{"compound": "gas-phase dissociative ionization e⁻ + Ni(EtCp)F → NiF + EtCp⁺ + 2 e⁻", "method": "ωB97M-V//ωB97X-D3(BJ)", "remark": "not checked against measurements; a ground state's spin is unsure", "thermochemical threshold Eth(0 K) [eV]": 11.43}
{"compound": "amorphous In-Ga-Zn oxide (In:Ga:Zn = 1:1:4)", "system": "O atom (bonded to 2 Ga and 1 Zn; 2.90 Å from the defect) at an O vacancy holding one H (charge -1; as H on metal; the missing O was bonded to 1 In and 3 Zn; nearest metals Zn at 1.6 Å, Zn at 1.8 Å, In at 2.0 Å, Zn at 2.1 Å and Zn at 3.5 Å)", "method": "HSE06 on r2SCAN geometries", "remark": "such values missed their lab check; a learned potential made the glass; it may ionize in a larger cell; metals trap two of the electrons, and in HSE06 such forms are almost never as stable as charge +1", "nuclear quadrupole coupling constant C_Q of ¹⁷O [MHz]": 3.85}
{"compound": "single adsorbed aluminum atom on a pseudomorphic aluminum double layer supported on Ru(0001)", "method": "transition-state theory on r2SCAN+rVV10", "remark": "not checked against measurements; the adatom is metastable, as it's lower once it enters or rearranges the surface; the added element's arrangement is assumed; only a scale, as the barrier is under 3 kT", "single-path hopping rate in the most favorable direction at 250 °C [s⁻¹]": 4.3e+11, "single-path hopping rate in the most favorable direction at 400 °C [s⁻¹]": 6.9e+11}
{"compound": "rock-salt magnesium monoxide", "system": "Pb_Mg, neutral charge state", "method": "r2SCAN", "d_Pb–O (6 nearest O) [angstrom]": 2.33, "radial force constant kr between Pb and each of its 6 nearest O neighbours [eV/Å²]": 5.5}
{"compound": "amorphous phase of La₂Si₂O₇", "system": "reaction La-O + HF → La-F + H-O of one molecule with one La-O bond, at one 2.36 Å bond picked for a low transition state and for a low product, with the attacked La bonded to 7 O, and the leaving O to 3 La at angles of 109° and 110° to the bond, before the molecule comes", "method": "r2SCAN+rVV10", "remark": "a learned potential made the glass", "net Bader charge of the lanthanum atom under attack [e]": 2.18, "Bader effective charge of the departing O atom [e]": -1.33}
{"compound": "amorphous oxide with a metal composition of In:Ga:Zn = 2:2:1", "system": "Ga atom (neighbours O at 1.88, 1.88, 1.95, 1.99 and 2.02 Å; nearest metal Ga at 3.03 Å), defect-free, melt-quenched sample 7", "method": "r2SCAN", "remark": "not checked against measurements; a learned potential made the glass", "Ga 1s binding energy shift without final-state effects, relative to the Ga average in the defect-free film [eV]": -0.19}
{"compound": "diamond cubic elemental silicon", "space_group": "Fd-3m", "system": "Ga_Si-Al_Si complex, charge -1, spin 1/2, about C3v symmetry, nucleus: Si with 4 Si at 2.35 to 2.36 Å, 5.83 Å from the atom with the most spin, mean of 3 alike", "method": "PBEsol on HSE06 geometries", "remark": "the isotropic part lacks core polarization", "A_iso(²⁹Si) [MHz]": -9.76, "b(²⁹Si) (A∥ = a + 2b) [MHz]": -1.79}
{"compound": "β-Si3N4", "space_group": "P63/m", "system": "Si on N's site next to a vacancy of N, on the N site with 3 Si neighbours at a mean 1.73 Å and the N site with 3 Si neighbours at a mean 1.74 Å, net spin 0 μB at charge +2 and 1 μB at charge +1, in a metastable form at charge +2", "method": "r2SCAN", "generalized coordinate change ΔQ, charge states +2/+1 [amu^½ Å]": 2.14, "largest atomic displacement between the +2 and +1 charge states [angstrom]": 0.27}
{"compound": "InGaZnO4", "space_group": "P2/m", "system": "Hf on In's site next to Li on Zn's site, with its cations ordered, in its lowest form at each charge", "method": "r2SCAN", "remark": "not checked against measurements", "lowest principal elastic dipole moment at charge 0 (positive sign: defect expands the lattice) [eV]": -5.9, "second-largest principal component of the elastic dipole tensor for charge state 0 (positive if the defect expands the lattice) [eV]": -4.9, "maximum eigenvalue of the elastic dipole tensor Pij for q = 0 (positive = expansive) [eV]": -2.3}
{"compound": "Y-doped wurtzite GaN with Y on 4.17% of cation sites", "system": "cell and ions relaxed to zero stress, single Ga₄₆Y₂N₄₈ SQS cell", "method": "r2SCAN+rVV10", "remark": "this method missed its lab check", "high-frequency relative permittivity ε∞ perpendicular to c": 5.49, "extraordinary component of the high-frequency dielectric tensor, E ∥ c": 5.64}
{"compound": "amorphous SiO₂ slab with an areal density of 4.1 OH per nm²", "system": "etch step (*O)2SiF2 + HCl(g) + H2O(g) → (*O)SiClF2 + *OH + H2O(g) (HCl breaking the Si-O back bond, with H2O as the proton's relay; once the site has reacted with 1 HF), Si site, starting bonds (Å): F 1.57, F 1.58, O 1.59, O 1.61, cell 1.45 nm²", "method": "transition-state theory on r2SCAN+rVV10", "remark": "this method missed its lab check on barriers; one patch of a glass that a learned potential made; one site of one small amorphous model; the products lie above the transition state; the surface is metastable, as it has a lower form", "log10 k_ads→TS (s⁻¹) at 25 °C, adsorbed state as reactant": -4.7, "log10 k_ads→TS (s⁻¹) at 250 °C, adsorbed state as reactant": 2.2, "log10 k_ads→TS (s⁻¹) at 600 °C, adsorbed state as reactant": 5.8}
{"compound": "amorphous SiO₂ with one OH group per six Si atoms (Si₃₆O₇₅H₆ model)", "system": "one CO molecule, diffusion bottleneck in a single cell, its center 2.33 Å from the closest atom of the guest-free glass, closest contact d(C–O) = 2.58 Å", "method": "r2SCAN+rVV10", "remark": "not checked against measurements; the glass is a bond-switching model; what the saddle joins is unconfirmed", "gas permeation barrier, taken as the maximum insertion energy along the easiest path through the glass with respect to the free gas [eV]": 0.30, "overall diffusion barrier along the optimal minimum-energy path (MEP) through the glass, referenced to the lowest-energy site [eV]": 0.63, "ΔZPE (permeation barrier) [eV]": 0.05}
{"compound": "AlBr₃* on γ-TiAl(110) with Al termination", "method": "rev-vdW-DF2", "remark": "this method missed its lab check", "E_ads (negative if bound) [eV]": -2.12, "formation energy with Al(s), HBr(g) and H₂(g) as reference states [eV]": -5.11}
{"compound": "amorphous In-Zn oxide (In:Zn = 2:1)", "system": "O atom (of a hydroxyl; neighbours Zn at 2.14 Å (which has 5 O), In at 2.17 Å (6 O), In at 2.22 Å (6 O); H at 0.980 Å; 0.98 Å from the defect) at interstitial H (charge +1; as a hydroxyl; nearest metals In at 2.6 Å, In at 2.6 Å, Zn at 2.7 Å, Zn at 2.8 Å and Zn at 3.0 Å)", "method": "HSE06 on r2SCAN geometries", "remark": "such values missed their lab check; a learned potential made the glass; includes a lasting rearrangement of the glass", "nuclear quadrupole coupling constant C_Q of ¹⁷O [MHz]": -5.32, "EFG tensor asymmetry": 0.67}
{"compound": "2H-aluminium nitride", "system": "Pt_Al, charge -3, atom: N with 3 Al at 1.78 to 1.82 Å and 1 Pt at 2.10 Å, 2.1 Å from the defect", "method": "r2SCAN ΔSCF", "remark": "such values missed their lab check", "N 1s binding energy shift with respect to the pristine bulk [eV]": -2.41, "initial-state term of ΔEB(N 1s) (defective minus perfect crystal) [eV]": -2.15, "screening contribution to the N 1s binding-energy shift with respect to the pristine crystal [eV]": -0.26}
{"compound": "amorphous Al₂O₃ on an amorphous In₃GaZn₂O₈ substrate", "system": "Zn atom (bonded to 5 O at 1.95 to 2.26 Å; 4.8 Å into the amorphous In3GaZn2O8 from the interface) in a stack", "method": "HSE06", "remark": "one small model of the interface", "IAO partial charge on Zn in the ground state [e]": 1.53}
{"compound": "the reaction Mo((CH3)3CNH)((CH3)3CN)(NH3)* → Mo((CH3)3CN)2(NH3)* + H* on Mo/N-terminated β-Mo2N(001)", "method": "r2SCAN+rVV10//rev-vdW-DF2", "remark": "this method puts whole depositions too far uphill; the program warned about an electronic state", "reaction energy E_rxn, non-interacting separate adsorbates [eV]": -0.14}
{"compound": "TiN(100) surface carrying 8.4 adsorbed chlorine atoms per nm², with no adsorbates beforehand", "system": "simulation cell with a 0.71 nm² cross-section parallel to the surface", "method": "rev-vdW-DF2//r2SCAN+rVV10", "φ [eV]": 6.16, "work function shift with respect to the unmodified surface [eV]": 2.98}
{"compound": "a-HfO₂ surface terminated by OH (6.7 nm⁻²), with Ru(dmbd)(CO)₂ chemisorbed through loss of CO from Ru(dmbd)(CO)₃", "system": "H2 adsorbed, cell footprint 1.19 nm²", "method": "transition-state theory on optB88-vdW//r2SCAN+rVV10", "remark": "not checked against measurements; one patch of a glass that a learned potential made; the precursor's own reaction is doubtful", "lg(k_des/s⁻¹), molecular desorption, T = 150 °C": 12.8, "lg(k_des/s⁻¹), molecular desorption, T = 250 °C": 12.9, "lg(k_des/s⁻¹), molecular desorption, T = 350 °C": 12.9, "lg(k_des/s⁻¹), molecular desorption, T = 450 °C": 12.8}
{"compound": "MgO in the rock-salt structure with Be occupying 3 of the 16 Mg sites in the cell", "system": "relaxed to zero stress, lowest-energy configuration sampled", "method": "PBEsol", "remark": "not checked against measurements", "E − [0.812 E(rs-MgO) + 0.188 E(wz-BeO)] [meV per formula unit]": 222.5}
{"compound": "amorphous Al₂O₃ with 7.2 OH per 100 Å² of surface", "system": "reaction [C2H5O]* + MoO2Cl2 → Cl* + [C2H5O]MoO2Cl at a full inhibitor layer of ethanol (bound by EtOH + OH* → C2H5O* + H2O; 5.4 per nm²), less one molecule per cell,, cell footprint 1.11 nm²", "method": "r2SCAN+rVV10", "remark": "one patch of a glass that a learned potential made; the slab has a lower form", "qB(reacting Al, TS) from Bader charge analysis [e]": 2.58, "qB(reacting O, TS) from Bader charge analysis [e]": -1.13, "qB(reacting Mo, TS) from Bader charge analysis [e]": 2.56, "qB(reacting Cl, TS) from Bader charge analysis [e]": -0.75}
{"compound": "Co adatom on freestanding pristine 1H-WSe₂ monolayer, biaxially stretched by 4%", "system": "adsorption site, 81-atom periodic sheet", "method": "r2SCAN+rVV10", "highest occupied eigenvalue aligned to the electrostatic vacuum potential on the atom's side [eV]": -4.56, "LUMO energy referenced to vacuum at the atom-bearing face [eV]": -4.15}
{"compound": "the gas-phase dissociation TiCl4(OH2)⁻ → TiCl3(OH2) + Cl⁻", "method": "ωB97M-V//ωB97X-D3(BJ)", "remark": "not checked against measurements", "dissociation energy at 0 K [eV]": 2.51}
{"compound": "amorphous oxide with a metal composition of In:Ga:Zn = 1:3:2", "system": "O atom (neighbours Ga at 1.82 Å (which has 4 O), Zn at 1.89 Å (4 O), In at 2.10 Å (5 O); 2.66 Å from the defect) at interstitial H (charge -1; as H on metal; nearest metals Zn at 1.8 Å, In at 1.9 Å, Ga at 2.7 Å, In at 3.2 Å and Ga at 3.2 Å)", "method": "r2SCAN ΔSCF", "remark": "not checked against measurements; a learned potential made the glass; usually not the lowest form at this charge; without the cell's charged background, about 0.2 eV higher per unit of positive charge", "oxygen 1s core-level binding energy minus its mean value in the film without defects [eV]": -0.76}
{"compound": "(11-20) slab in vacuum with 10 cation layers cleaved from bulk wurtzite GaN (space group P6_3mc)", "system": "clean slab", "method": "r2SCAN+rVV10", "remark": "not checked against measurements", "surface stress f along the 5.19 Å cell axis (f > 0 for tension) [N/m]": -0.83, "diagonal component of the surface stress tensor perpendicular to the 5.19 Å lattice vector (tension taken as positive) [N/m]": -0.75, "shear surface stress along the 5.19 Å cell edge (absolute value) [N/m]": 0.00}
{"compound": "bare m-ZrO₂(-111) surface", "system": "F atom (in C4F4; bonded to C, and to Zr of the surface) of reacted hexafluorobutadiene (split into C4F4 (on O and Zr) and 2 × F (on Zr)), adsorbed at a surface density of 0.75 × 10¹⁴ per cm²", "method": "HSE06 ΔSCF on r2SCAN+rVV10 geometries", "remark": "not checked against measurements; other products may be lower", "F 1s core-level binding energy shift ΔEB referenced to F in the 1.31 Å F–C bond of the free C₄F₆ molecule [eV]": -3.24}
{"compound": "free-standing brookite TiO₂(010) slab with 4 cation layers", "system": "indices based on a 9.2 × 5.4 × 5.1 Å unit cell, bare surfaces", "method": "HSE06 on r2SCAN+rVV10 geometries", "remark": "not checked against measurements; these methods wrongly put other TiO2 phases below rutile", "energy relative to bulk rutile (P42/mnm) [meV per cation]": 291.9, "E_bulk(parent crystal) − E_bulk(rutile, P42/mnm) [meV per cation]": -41.7}
{"compound": "amorphous Ga-Zn oxide (Ga:Zn = 1:2)", "system": "Ga atom (bonded to 4 O; 3.88 Å from the defect) at an O vacancy (charge 0; the missing O was bonded to 1 Ga and 3 Zn; nearest metals Zn at 1.5 Å, Ga at 1.7 Å, Zn at 2.0 Å, Zn at 3.1 Å and Zn at 3.2 Å)", "method": "HSE06 on r2SCAN geometries", "remark": "such values missed their lab check; a learned potential made the glass", "⁷¹Ga quadrupolar coupling constant C_Q [MHz]": 17.9}
{"compound": "isolated Cd⁰–In⁰ atom pair", "system": "lowest-lying state found, taken as positive with the positive pole at In", "method": "scalar-relativistic r2SCAN", "dipole moment at a separation of 2.4 Å [D]": -0.44, "dipole moment at a separation of 2.6 Å [D]": -0.44, "dipole moment at a separation of 2.8 Å [D]": -0.44}
{"compound": "BMe3 adsorbed on bare NiSi(010), in the setting Pnma, whose b is the shortest axis", "system": "molecular adsorption, coverage 0.89 nm⁻²", "method": "r2SCAN+rVV10", "remark": "the thin slab distorts; the surface is metastable, as it has a lower form", "shortest adsorbate–surface B–Ni distance [angstrom]": 2.25, "shortest adsorbate–surface C–Ni distance [angstrom]": 2.22, "shortest adsorbate–surface B–Si distance [angstrom]": 2.17, "shortest adsorbate–surface C–Si distance [angstrom]": 2.16, "shortest adsorbate–surface H–Ni distance [angstrom]": 1.80, "largest Δd(B-C) on adsorption [angstrom]": 0.185}
{"compound": "gas-phase reaction AlF3(NCMe) → AlF3 + MeCN", "system": "NCMe: acetonitrile", "method": "a collision-limit estimate on ωB97M(2)//PBE0-D3(BJ)", "remark": "not checked against measurements", "log₁₀ of the upper-bound high-pressure-limit rate coefficient in s⁻¹ at 200 °C": 3.1, "log₁₀ of the upper-bound high-pressure-limit rate coefficient in s⁻¹ at 300 °C": 5.5, "log₁₀ of the upper-bound high-pressure-limit rate coefficient in s⁻¹ at 400 °C": 7.3}
{"compound": "[NbO(NH₃)(OH)₃(H₂O)] species in an aqueous medium", "system": "singlet state, distorted octahedral geometry", "method": "ωB97M-V/SMD//B3LYP-D4 with no outer waters", "partial charge on Nb from IAO population analysis [e]": 1.81, "intrinsic atomic orbital charge on the ammonia ligand [e]": 0.22, "mean q_IAO per OH ligand [e]": -0.48, "intrinsic atomic orbital (IAO) charge of the aqua ligand [e]": 0.11, "IAO-derived charge on the oxo (=O) ligand [e]": -0.70, "net atomic charge of the most positive H from IAO population analysis [e]": 0.429}